DFT results

Task: estimate the DFT (LDA) result for a neutral francium vacancy defect (Vac_Fr) in Fr2NaTlF6 (francium sodium thallium fluoride) (space group Fm-3m, #225) (40-atom supercell).
Answer: cell spin magnetic moment 0.999 μ_B

Task: estimate the hybrid DFT (HSE06) result for fluorine-site oxygen (O_F) in PrSF (space group P4/nmm, #129) (12.5% O-doped) (remark: doubtful).
Answer: cell spin magnetic moment 15.75 μ_B and largest local magnetic moment (spin contribution) 1.900 μ_B

Q: What does DFT (PBEsol) give for fluorine-site oxygen (O_F) in InCdGaF6 (indium cadmium gallium fluoride) (space group P312, #149) (on 1 of 18 sublattice sites)?
A: The cell spin magnetic moment is 1 μ_B.

Task: estimate the r²SCAN+rVV10 result for Pt substituting for Zn in kesterite Cu2ZnGeS4 (space group I-4) (1 in 5).
Answer: cell spin magnetic moment 2 μ_B and largest local magnetic moment (spin contribution) 0.611 μ_B

Task: estimate the WC result for bismuth-site tin (Sn_Bi) in BiTaO4 (bismuth tantalum oxide) (space group Pnc2, #30) (on 1 of 4 sublattice sites).
Answer: cell spin magnetic moment 0.999 μ_B and largest local magnetic moment (spin contribution) 0.268 μ_B

Q: What does TASK give for Cu substituting for Ni in Ba2IrNiO6 (space group Fm-3m) (1 in 4)?
A: The cell spin magnetic moment is 19 μ_B and the largest local magnetic moment (spin contribution) is 1.754 μ_B.

Task: estimate the DFT (r2SCAN) result for Pb substituting for Y (site 2 of 3) in monoclinic Y2O3 (space group C2/m) (1 in 12).
Answer: cell spin magnetic moment 1 μ_B and largest local magnetic moment (spin contribution) 0.180 μ_B

Task: estimate the SCAN result for a neutral gallium-on-phosphorus antisite defect (Ga_P) (site 2 of 2) in Al5GaP3Sb3 (space group Pmm2, #25) (24-atom supercell) (remark: doubtful: the moment doesn't fit the electron count, so bands are partly filled on this k-mesh).
Answer: cell spin magnetic moment 0.553 μ_B and largest local magnetic moment (spin contribution) 0.088 μ_B

Q: What does r²SCAN0 give for zinc-site niobium (Nb_Zn) in ZnSiO3 (space group Ibam, #72) (12.5% Nb-doped) (remark: doubtful)?
A: The cell spin magnetic moment is 3 μ_B.

Q: What does DFT (PBEsol) give for silicon-site rhenium (Re_Si) in Zn2SiO4-II (on 1 of 4 sublattice sites) (remark: doubtful: the moment doesn't fit the electron count, so bands are partly filled on this k-mesh)?
A: The cell spin magnetic moment is 1.518 μ_B and the largest local magnetic moment (spin contribution) is 0.690 μ_B.

Task: estimate the r²SCAN+D3(BJ) result for tantalum-site selenium (Se_Ta) in wolframite-type TaScO4 (space group P2/c, #13) (on 1 of 4 sublattice sites).
Answer: cell spin magnetic moment 1 μ_B and largest local magnetic moment (spin contribution) 0.153 μ_B

Q: What does DFT (PBEsol) give for scandium-site manganese (Mn_Sc) (site 2 of 3) in ordered Sc0.75In0.25N (space group Pmmn, #59) (on 1 of 12 sublattice sites) (remark: doubtful: the moment doesn't fit the electron count, so bands are partly filled on this k-mesh)?
A: The cell spin magnetic moment is 2.247 μ_B and the largest local magnetic moment (spin contribution) is 2.292 μ_B.

Q: What does vdW-DF give for phosphorus-site arsenic (As_P) in CrMgP2O7 (space group C2, #5) (12.5% As-doped)?
A: The cell spin magnetic moment is 16 μ_B and the largest local magnetic moment (spin contribution) is 3.708 μ_B.

Task: estimate the N12 result for iodine-site tellurium (Te_I) (site 2 of 5) in Y6NiI10 (yttrium nickel iodide) (space group P-1, #2) (10% Te-doped).
Answer: cell spin magnetic moment 1 μ_B and largest local magnetic moment (spin contribution) 0.126 μ_B

Q: What does WC give for a neutral Nb vacancy in Y3NbO7 (space group C2221) (44-atom cell)?
A: The cell spin magnetic moment is 5 μ_B and the largest local magnetic moment (spin contribution) is 0.861 μ_B.

Q: What does DFT (r2SCAN) give for a neutral In vacancy (site 4 of 5) in In5Al3Sb8 (space group Cm) (48-atom cell) (remark: doubtful: the moment doesn't fit the electron count, so bands are partly filled on this k-mesh)?
A: The cell spin magnetic moment is 0.555 μ_B and the largest local magnetic moment (spin contribution) is 0.089 μ_B.

Task: estimate the r²SCAN+rVV10 result for tellurium-site hafnium (Hf_Te) (6-fold site) in Te4O9 (space group R-3, #148) (on 1 of 16 sublattice sites).
Answer: cell spin magnetic moment 2 μ_B and largest local magnetic moment (spin contribution) 0.155 μ_B

Task: estimate the r²SCAN+D3(BJ)-ATM result for copper-site germanium (Ge_Cu) (site 2 of 2) in BaCu3O4 (barium copper oxide) (space group Cmmm, #65) (on 1 of 12 sublattice sites) (remark: doubtful: the moment doesn't fit the electron count, so bands are partly filled on this k-mesh).
Answer: cell spin magnetic moment 4.193 μ_B and largest local magnetic moment (spin contribution) 0.583 μ_B

Task: estimate the PBEsol+SOC result for Pd substituting for Cu in chalcopyrite CuBSe2 (space group I-42d) (25% Pd) (remark: doubtful).
Answer: cell spin magnetic moment 0.249 μ_B, largest local magnetic moment (spin contribution) 0.091 μ_B and largest absolute orbital contribution to an atom's magnetic moment 0.021 μ_B

Task: estimate the DFT (r2SCAN) result for the neutral magnesium self-interstitial (Mg_i) in Cd4Mg2S5Se (space group Cm, #8) (36-atom supercell) (remark: doubtful).
Answer: cell spin magnetic moment 0.249 μ_B and largest local magnetic moment (spin contribution) 0.072 μ_B

Task: estimate the vdW-DF2 result for sulfur-site bromine (Br_S) (site 2 of 4) in ZnCu2SiS4 (space group Pc, #7) (on 1 of 16 sublattice sites).
Answer: cell spin magnetic moment 0.999 μ_B and largest local magnetic moment (spin contribution) 0.231 μ_B

Q: What does DFT (PBEsol) give for gallium-site ruthenium (Ru_Ga) in delafossite GaCuO2 (25% Ru-doped)?
A: The cell spin magnetic moment is 1 μ_B and the largest local magnetic moment (spin contribution) is 0.759 μ_B.

Q: What does DFT (r2SCAN) give for a neutral Ti-on-Sr antisite in cubic SrTiO3 (space group Pm-3m) (40-atom cell) (remark: doubtful: the cell's symmetry or starting geometry may have kept it from a lower structure)?
A: The cell spin magnetic moment is 2 μ_B and the largest local magnetic moment (spin contribution) is 1.671 μ_B.

Q: What does DFT (r2SCAN) give for Ag substituting for Sr in SrWO4 (space group C2/c) (1 in 4)?
A: The cell spin magnetic moment is 1 μ_B and the largest local magnetic moment (spin contribution) is 0.436 μ_B.

Q: What does DFT (r2SCAN) give for tungsten-site arsenic (As_W) in 2H-WTe2 (space group P6_3/mmc, #194) (on 1 of 8 sublattice sites) (remark: doubtful)?
A: The cell spin magnetic moment is 0.330 μ_B and the largest local magnetic moment (spin contribution) is 0.109 μ_B.

Q: What does DFT (r2SCAN) give for a neutral Ge vacancy in SnGeO4 (space group C2/m) (36-atom cell)?
A: The cell spin magnetic moment is 4 μ_B and the largest local magnetic moment (spin contribution) is 0.778 μ_B.

Q: What does hybrid DFT (HSE06) give for strontium-site gadolinium (Gd_Sr) (4-fold site) in SrHfO3 (strontium hafnium oxide) (space group Cmcm, #63) (on 1 of 8 sublattice sites) (remark: doubtful)?
A: The cell spin magnetic moment is 7.5 μ_B and the largest local magnetic moment (spin contribution) is 6.974 μ_B.

Q: What does hybrid DFT (HSE06) give for Nb substituting for V (3-fold site) in Ba3V2O3S4 (space group P63) (1 in 4)?
A: The cell spin magnetic moment is 3.999 μ_B and the largest local magnetic moment (spin contribution) is 1.875 μ_B.

Task: estimate the r²SCAN+rVV10 result for a neutral sulfur vacancy defect (Vac_S) in Zr3SSe5 (space group P3m1, #156) (36-atom supercell) (remark: doubtful: the moment doesn't fit the electron count, so bands are partly filled on this k-mesh).
Answer: cell spin magnetic moment 1.718 μ_B and largest local magnetic moment (spin contribution) 0.221 μ_B

Task: estimate the DFT (r2SCAN) result for Sn substituting for P (site 1 of 4) in Ga2PAs (space group Pm) (1 in 8) (remark: doubtful).
Answer: cell spin magnetic moment 0.333 μ_B and largest local magnetic moment (spin contribution) 0.056 μ_B

Task: estimate the DFT (PBEsol) result for bromine-site selenium (Se_Br) in Rb2TeBr4I2 (space group I4/m, #87) (on 1 of 20 sublattice sites).
Answer: cell spin magnetic moment 1 μ_B and largest local magnetic moment (spin contribution) 0.433 μ_B

Q: What does DFT (PBEsol) give for a neutral titanium-on-barium antisite defect (Ti_Ba) in BaTiO3 (barium titanium oxide) (space group Amm2, #38) (30-atom supercell) (remark: doubtful: the moment doesn't fit the electron count, so bands are partly filled on this k-mesh)?
A: The cell spin magnetic moment is 1.123 μ_B and the largest local magnetic moment (spin contribution) is 0.342 μ_B.